DFT results

Compound; Symmetry; System; Theory; Remark; Isotropic component of the aluminum-27 hyperfine interaction [MHz]; ²⁷Al anisotropic hyperfine constant b (A∥ = a + 2b) [MHz]
wurtzite AlN; P63mc; C on N's site next to Hf on Al's site, charge -1, spin 1/2, about Cs symmetry, nucleus: Al with 4 N at 1.85 to 1.91 Å, 5.29 Å from the atom with the most spin; PBEsol on HSE06 geometries; the isotropic part lacks core polarization; 42.4; 1.30